DFT results

With PBEsol+DMFT, we obtain for a neutral Ti antisite on the vanadium site (Ti_V) in ZrTi₂VN₄ (F222, no. 22) (cell size N_atoms = 32) a largest lasting moment of a d shell in the paramagnet of 1.461 μB and a largest instantaneous moment of a d shell of 2.199 μB. With PBEsol+DMFT, we obtain for a neutral Hf vacancy defect (v_Hf) in HfFe₂Al (P4/mmm, no. 123) (cell size N_atoms = 32) a largest lasting moment of a d shell in the paramagnet of 1.215 μB and a largest instantaneous moment of a d shell of 2.072 μB. Calculations on a film with its surfaces parallel to the (001) planes of NiAu₂ (~13 Å thick) with PBEsol+DMFT yield a largest lasting moment of a d shell in the paramagnet of 0.473 μB, a largest instantaneous moment of a d shell of 1.018 μB and a mass enhancement of the quasiparticles of 2.768. Calculations on a neutral Ti vacancy (site 2 of 2) in Ti2Mn2Ir2ZnAl (P-4m2) (32-atom cell) with PBEsol+DMFT yield a largest lasting moment of a d shell in the paramagnet of 3.469 μB and a largest instantaneous moment of a d shell of 3.629 μB.